First-principles data

HISS predicts that Al2 Cd1 Pd9 (No. 164) has an electronic DOS in a window of about ±0.4 eV centered on the Fermi energy of 0.529 states/eV per atom. LDA gives Ag3In2Ge (P6/mmm) a volume per atom of 20.8 Å³/atom. PBEsol+D3(BJ) gives AsSBr (P21/m) a volume per atom of 23.1 Å³/atom. optB88-vdW predicts that Hf1 N1 Sc1 Zr2 (No. 123) has an electronic DOS in a window of about ±0.2 eV centered on the Fermi energy of 0.954 states/eV per atom. HSE06+D3(BJ) predicts that Cl6 Rb2 Zr1 (No. 148) (under biaxial strain of +1.2% in the (11-20) plane) has a lowest ω_opt(Γ) (< 0 if imaginary) of 12.68 cm^-1. PBEsol gives FrK2TaO4 (I-42m) a lowest ω_opt(Γ) (< 0 if imaginary) of 47.37 cm^-1, an ε∞ (isotropic average) of 2.898, a directionally averaged long-wavelength refractive index of 1.702 and a birefringence (ne − no) of -0.008. PBEsol gives PbSi2CGe2 (Imm2) a ΔHf of 0.44 eV/atom. rigid-ion Morse (force field) predicts that ordered Ba0.4Sr0.4Ca0.2O (No. 8) (remark: doubtful: the cell and its end members may not have kept one structure) has a formation energy referenced to the I4/m phases of Sr4CaO5 and Ba4CaO5 of 13.20 meV atom⁻¹.